LDA predicts that the (11-20) surface of wurtzite CdO (P63mc) (9.1 Å film) has an ionization energy of 6.26 eV.

r2SCAN predicts that a neutral nitrogen vacancy (Vac$_{\mathrm{N}}$) (next to 3 Hf, 1 N and 3 V) in HfNb$_2$VN$_4$ (P3m1) (32-atom supercell) has a density of states within about 0.4 eV of the Fermi level of 0.362 states/eV per atom.

PBEsol+SOC predicts that CaMnIrGe2 (I-4m2) has a density of states within about 0.2 eV of the Fermi level of 0.354 states/eV per atom, a largest spin moment on one atom of 2.756 μB and a largest orbital moment on one atom, in size of 0.066 μB.

BEEF-vdW predicts that Hf$_2$ZrS$_3$Se$_3$ (Cm) (remark: doubtful: it includes the strain energy of another functional's geometry) has a formation energy of -1.48 eV per atom.